Hf3ZrS7Te [P3m1, #156], Bi replacing Zr, 1 in 4 | DFT (LDA) (remark: doubtful: it includes the strain energy of another functional's geometry) | substitution energy: 4.4 eV
Y2Pd3ZnSi4 [P-4m2, #115], Cu replacing Pd (5-fold site), 1 in 12 | DFT-HSE06 | substitution energy: 1.3 eV
ZrTiNb2N4 [P3m1, #156], neutral Ti monovacancy, 32-atom cell, from the pure elements | DFT-HSE06 (remark: doubtful: it includes the strain energy of another functional's geometry) | formation energy: 4.2 eV
CrIr3 [Pm-3m, #221], (1 1 1) face, 4.4 Å film | DFT-HSE06 | density of states within about 0.2 eV of the Fermi level: 0.619 states/eV per atom | largest spin moment on one atom: 3.182 μB
CoIn8 [P31m] | DFT-r2SCAN | lattice constant a: 7.785 Å | lattice constant c: 4.012 Å
Cd5Zn2Se3Te4 [R3m, #160], neutral Cd monovacancy (site 1 of 5), 42-atom cell, from the pure elements | DFT-PBEsol | formation energy: 3.1 eV
AgCuIn2S4 [I-42m], (100) surface, 8.5 Å film | DFT-r2SCAN | mean distance to the nearest neighbour: 2.346 Å | distance between the film's outermost nuclei: 8.997 Å | shortest distance between two atoms: 2.225 Å
LaCuO3 [Imma, #74], neutral O monovacancy (6-fold site), 40-atom cell | DFT-r2SCAN | density of states within about 0.4 eV of the Fermi level: 0.264 states/eV per atom
Sr2Bi2O7 [Imma, #74], Ba replacing Sr (site 1 of 2), 1 in 8 | revPBE0+SOC | calculated widest gap near the Fermi level: 2.390 eV | calculated gap between filled and empty levels: 2.390 eV
Ir8Rh2Co [C2/m, #12], (1 0 0) face, 13.2 Å film | DFT-PBEsol | density of states within about 0.2 eV of the Fermi level: 1.255 states/eV per atom | spin polarisation near the Fermi level: -2.36 % | largest spin moment on one atom: 1.150 μB
AuTlS2 [P4/mbm], Ni substituting for Au, 1 in 8 | DFT-HSE06 (remark: doubtful: it includes the strain energy of another functional's geometry) | substitution energy: -0.4 eV
Ni3GaC [R-3m, #166] | DFT-HSE06 | calculated band gap: 0.0 eV
MnFe3PdNi [Pm, #6] | DFT (LDA) (remark: doubtful: a reported test of magnetic order or of stability may not show what is said of it) | largest spin moment on one atom: 3.009 μB
TiAg2 [P6/mmm, #191], (10-11) face, 6.7 Å film | DFT-PBEsol | work function: 4.5 eV
YMoN3 [P21/m], (010) surface, 3.6 Å film | DFT-HSE06 | mean distance to the nearest neighbour: 1.863 Å | distance between the film's outermost nuclei: 2.201 Å | shortest distance between two atoms: 1.717 Å
LaB2C [R-3m, #166], Y replacing La (3-fold site), 1 in 6 | TASK | density of states within about 0.4 eV of the Fermi level: 0.231 states/eV per atom